compound  symmetry  case  theory  result
ZrSe2  P-6m2  layer: kind 3 of 3  HSE06 hybrid DFT  calculated layer band gap 1.19 eV
UIBrF  R3m  -  r2SCAN+rVV10  calculated layer band gap 1.04 eV; calculated layer least direct gap within one spin 1.06 eV; calculated layer band gap with spin-orbit coupling 0.88 eV
At4 Na1 Y1  P2/m  -  HSE06 hybrid DFT  calculated layer band gap 2.82 eV
copper molybdenum sulfide Cu$_{2}$MoS$_{4}$  I$\bar{4}$2m  -  HSE06 hybrid DFT  calculated layer band gap 2.09 eV
O3 Pd1 S1  C2/m  -  HSE06 hybrid DFT  calculated layer band gap 2.29 eV
As1 P1  C2/m  -  HSE06 hybrid DFT  calculated layer band gap 2.16 eV
Ge1 Se1 Te3 Zr1  Cmc2$_{1}$  -  HSE06 hybrid DFT  calculated layer band gap 1.17 eV
molybdenum telluride MoTe$_{2}$  P6$_{3}$/mmc  -  HSE06 hybrid DFT  calculated layer band gap 1.50 eV
Br1 I1 Rh2 Te2  Cm  -  HSE06 hybrid DFT  calculated layer band gap 1.91 eV
indium ruthenium fluoride InRuF$_{6}$  C2/m  -  HSE06 hybrid DFT  calculated layer band gap 2.88 eV
palladium titanium sulfide PdTi$_{2}$S$_{6}$  P$\bar{1}$  -  HSE06 hybrid DFT  calculated layer band gap 1.02 eV
CuVO(SeO3)2  P21/c  -  HSE06 hybrid DFT  calculated layer band gap 2.83 eV
Ce1 I2 S2  P$\bar{1}$  -  r2SCAN+rVV10  calculated layer band gap 0.88 eV; calculated layer least direct gap 0.89 eV; calculated layer band gap with spin-orbit coupling 0.81 eV
NaCHN$_{4}$·H$_{2}$O  Pmma  -  HSE06 hybrid DFT  calculated layer band gap 5.92 eV
Ce(HPO3)2  P-3m1  -  HSE06 hybrid DFT  calculated layer band gap 3.30 eV
bismuth magnesium selenide Bi$_{2}$MgSe$_{4}$  R$\bar{3}$m  -  HSE06 hybrid DFT  calculated layer band gap 1.67 eV
Au1 Br1 Te1  P2$_{1}$/c  -  HSE06 hybrid DFT  calculated layer band gap 1.96 eV
strontium gold fluoride SrAu$_{2}$F$_{12}$  P$\bar{4}$m2  -  HSE06 hybrid DFT  calculated layer band gap 4.25 eV
WS2  P-6m2  -  r2SCAN+rVV10  calculated layer band gap 1.98 eV; calculated layer band gap with spin-orbit coupling 1.72 eV
TlSb3F18  P-3  -  HSE06 hybrid DFT  calculated layer band gap 4.94 eV
GdBr2Cl  C2/m  -  HSE06 hybrid DFT  calculated layer band gap 5.42 eV
Cr3TeBr7  P3m1  -  r2SCAN+U+rVV10  calculated layer band gap 1.84 eV; calculated layer least direct gap 2.00 eV; calculated layer band gap with spin-orbit coupling 1.65 eV